formula	symmetry	system	method	remark	result
amorphous SiO2 with one OH group to six Si (modelled as Si36O75H6)	-	one NO molecule	transition-state theory on PBE0-D3(BJ) on r2SCAN+rVV10 geometries	not checked against measurements; the glass is a bond-switching model; the search can miss sites where the gas takes an electron or reacts; uncertain by an order of magnitude or more; a real film may be far more permeable; in some cells the top is approximate, as no saddle converged, or what the saddle joins is unconfirmed	log10 of the permeability in mol/(m s Pa) (dilute gas, 25 °C, median over 5 cells) -26.7; log10 of the permeability in mol/(m s Pa) (dilute gas, 200 °C, median over 5 cells) -22.5; log10 of the permeability in mol/(m s Pa) (dilute gas, 400 °C, median over 5 cells) -20.2
pre-reactive complex in the gas-phase reaction of Al(CH3)2Cl with (CH3)2NNH2 forming Al(CH3N(CH3)NH)(CH3)Cl and CH4	-	in the singlet electronic state	PBE0-D3(BJ)//ωB97X-D3(BJ)	not checked against measurements	enthalpy at 298 K relative to the separated reactants -130.3 kJ/mol
fluorine-passivated Si(100)-2×1 surface with one fluorine atom on each dimer atom	-	etch step (*Si)2(*SiF)SnF + F2(g) → (*Si)2SnF2 + *SiF2 (F2 breaking the Sn-Si dimer bond; Sn in place of the reacting Si atom), in-plane cell area of 1.18 nm²	r2SCAN+rVV10	-	zero-point correction to the reaction energy (from the separated reactants to the product) 0.07 eV
hydroxylated α-Al2O3(0001), with 15.3 bridging OH per nm²	-	band of the bend of OH bonded to two Al and Ru (mixed with the bend of OH bonded to two Al; the 3rd highest in wavenumber of 3 such; 2 modes per cell) at the reacting site after the step O-H* + RuCp2 → O-Ru(C5H5)* + CpH, 1.4 nm² cell	r2SCAN+rVV10	such values missed their lab check in r2SCAN+rVV10; the product may have lower forms	harmonic wavenumber (intensity-weighted mean) 885 cm-1
monoclinic-phase (P21/c) Hf0.5Zr0.5O2 (001) capacitor with shorted Ta-terminated TaN(111) top and bottom electrodes	-	8 cation planes thick, ordered alloy, clamped to the polar phase's lattice, twofold axis a along the polar phase's long axis, rock-salt TaN strained to fit the film, abrupt single-domain model	PBEsol on r2SCAN+rVV10 geometries	not checked against measurements; a band edge may be pinned at the Fermi level	out-of-plane electric field in the film (magnitude) 0.0 MV/cm
free-standing (111) slab of polar orthorhombic (Pca21) ZrO2 with 10 cation layers	-	Ps along c, 1 × (OH⁻ on the + face, H⁺ on the − face) adsorbed per cell of area 46 Å²	one-shot HSE06 on r2SCAN+rVV10 orbitals and geometries	not checked against measurements; the bare film is only metastable	energy change from the bare film (per pair of charges put on the faces, taking up H2O, negative if favorable) -2.607 eV
Ti	P63/mmc	free-standing 1.86 nm thick (0001) film, 8 atomic layers, 300 K, current along [11-20]	PBEsol on rescaled r2SCAN geometries	not checked against measurements; functionals differ widely on its moments	ballistic conductance per width (Fermi level shifted by -0.2 eV) 18.9 G₀/nm; ballistic conductance per width (Fermi level shifted by -0.1 eV) 18.8 G₀/nm; ballistic conductance per width (Fermi level shifted by +0.1 eV) 21.5 G₀/nm; ballistic conductance per width (Fermi level shifted by +0.2 eV) 24.1 G₀/nm
amorphous SiO2 with 4.1 F per nm²	-	surface Si atom (bonded to 3 O, and to C of the adsorbate; 3.3 Å below the adsorbate-free surface's top heavy atom) beside reacted CF2 (inserted into a surface Si-O bond), coverage 0.69 per nm²	r2SCAN on r2SCAN+rVV10 geometries	one small patch, and a learned potential made the glass; the surface is metastable, as it has a lower form; other products may be lower	Bader charge of Si (ground state) 3.12 e; Bader charge of Si (with the core hole, counting its charge) 3.01 e
F-43m AlSb containing 2.7×10²⁰ cm⁻³ of O_Sb defects (1.56% of Sb sites)	-	neutral dopants repeated periodically, r2SCAN-rVV10 lattice constants of the undoped host, site symmetry 3m, SOC neglected	LAK on r2SCAN geometries	not checked against measurements; other states lie between the host-like edges	computed change in the band gap on doping (between the host-like band edges) 0.032 eV
deposition of solid W from gaseous WCl6 and SiH4 by WCl6 + 3 SiH4 → W + 3 SiCl2 + 6 H2, with all other species gaseous	-	-	ωB97M-V with measured sublimation enthalpies	this method missed its lab check	reaction enthalpy at 298 K -0.96 eV
gas-phase dissociation ScH(NMe2)2 → ScH(NMe2) + NMe2	-	-	B2GP-PLYP-D3(BJ)//ωB97X-D3(BJ)	not checked against measurements	bond dissociation energy at 0 K 3.93 eV
third transition state in the aqueous cleavage of the Si-Sb bond of Si(OH)3-SbH2 (a cluster model of antimony-doped silicon) by water	-	3 further explicit waters, in pure water, associative path; at this point: H transfer	ωB97M-V/SMD//B3LYP-D4	-	intrinsic atomic orbital charge on the central Si 1.97 e; intrinsic atomic orbital charge on the leaving Sb -0.19 e
monoclinic hafnium oxide	P2_1/c, no. 14	complex of La incorporated on the Hf sublattice and W incorporated on the Hf sublattice, charge +2, spin 1/2, about C1 symmetry, nucleus: Hf with 7 O at 2.01 to 2.56 Å, 2.56 Å from the atom with the most spin	PBEsol on HSE06 geometries	the isotropic part lacks core polarization	isotropic ¹⁷⁷Hf hyperfine coupling a -13.2 MHz; axial ¹⁷⁷Hf hyperfine coupling b (A∥ = a + 2b) -0.59 MHz
antipolar Pbca-ZrO2 with 6.25% of the host cations replaced by barium and 12.5% by niobium	-	unstressed, disorder represented by a single Zr26Nb4Ba2O64 quasirandom cell	DFT-LDA	not checked against measurements	energy relative to the polar Pca21 phase -16.2 meV per formula unit
carbon interstitial close to the amorphous HfO2/amorphous InGaZn4O7 interface	-	4.3 Å into the amorphous HfO2 from interface 1, bonded to 3 O at charge +4, bonded to 1 Hf + 2 O at charge +2, Fermi level at the VBM of amorphous InGaZn4O7, against graphite	HSE	one site in one model; includes a wider rearrangement of the stack; not converged with the cell's size; not checked against measurements	formation energy (charge +4) -9.36 eV; formation energy (charge +3) -5.24 eV
gaseous MoMeCl	-	name: chloro(methyl)molybdenum	binary-encounter-Bethe (BEB) theory on G0W0 levels//ωB97X-D3(BJ)	not checked against measurements	peak total electron-impact ionization cross section 13.4 Å²; electron energy at the peak of the ionization cross section 66 eV